Q: What does DFT (r2SCAN) give for Sc3IrO6 [R-3]?
A: The volume is 11.7 Å3/atom.